{"formula": "Nb", "sg": "Im-3m", "case": "+0.75% uniaxial strain along [001]", "xc": "DFT-HSE06", "DOS within ~0.2 eV of E_F [states/eV per atom]": 1.247, "mean Fermi velocity ⟨v_F⟩ [10⁵ m/s]": 6.728}
{"formula": "Ga2PSb", "sg": "R3m, No. 160", "case": "+2.4% biaxial strain parallel to (0001)", "xc": "r²SCAN+rVV10", "strain energy per atom [meV atom⁻¹]": 12.44, "average of the two in-plane principal stresses (tension taken as positive) [GPa]": 3.302}
{"formula": "Cu2PtNb", "sg": "P4/mmm, No. 123", "xc": "SCAN", "E_form [eV atom⁻¹]": -0.12}
{"formula": "TlRb2CsCl4", "sg": "P2/m, No. 10", "xc": "DFT-PBEsol", "average electron effective mass [m_0]": 0.66}
{"formula": "Ag3K3AsP", "sg": "R3m, No. 160", "xc": "DFT-PBEsol", "E_form [eV atom⁻¹]": -0.33}
{"formula": "Ga4Al2As3Sb3", "sg": "P3m1, No. 156", "xc": "PET-OMat-S+D3(BJ) (machine-learned potential)", "volume per atom [Å3/atom]": 25.8}
{"formula": "tantalum trialuminide", "sg": "Pm-3m, No. 221", "xc": "EAM (force field)", "remark": "without LO-TO splitting", "ω_max(Γ) [1/cm]": 292}
{"formula": "GdKTe2", "sg": "R-3m, No. 166", "case": "+0.8% uniaxial deformation along [0001]", "xc": "r²SCAN0", "calculated E_g [eV]": 2.50}